DFT results

Calculations on Pd4Nb5As4 (space group I4/m) with DFT-r2SCAN yield a width of the photon-energy range with indefinite permittivity of 0.00 eV, a CIE 1976 a,b chroma of 1, a lightness index L* of 76, a CIELAB a* of -1, a b* of 1 and a smallest principal plasma frequency ħω_p of 2.31 eV. Calculations on GaPt3 (space group I4/mcm) with DFT-r2SCAN yield a width of the photon-energy range with indefinite permittivity of 0.00 eV, a CIE 1976 a,b chroma of 1, a lightness index L* of 82, a CIELAB a* of -1, a b* of -1 and a smallest principal plasma frequency ħω_p of 3.75 eV.